Calculated properties

HSE06 predicts that a Ga vacancy with added H near the interface of Al2O3 on GaN(0001) (3.4 Å into the GaN from interface 1, the Ga face, (0001), of GaN against Al2O3) (remark: one site in one model; a metastable level; this method missed its lab check) has a +1/0 CTL relative to the GaN VBM of 1.09 eV and a 0/-1 CTL relative to the GaN VBM of 1.34 eV.

TASK predicts that an N vacancy near the interface of a SiO2 layer on the polar faces of GaN (5.9 Å into the GaN from interface 2, the N face, (000-1), of GaN against SiO2) (remark: one site in one model; one charge is only metastable; the same calculation in HSE06 missed its lab check) has a +2/+1 CTL relative to the GaN VBM of -0.11 eV.

HISS gives a near-interface N vacancy complexed with 2 H atoms for Si3N4 on the polar faces of GaN (1.4 Å into the amorphous Si3N4 from interface 2, the N face, (000-1), of GaN against Si3N4) (remark: one site in one model; a metastable level in HSE06; the passivant doesn't stay bonded at the defect; the same calculation in HSE06 missed its lab check) a +3/+2 CTL relative to the GaN VBM of 3.80 eV.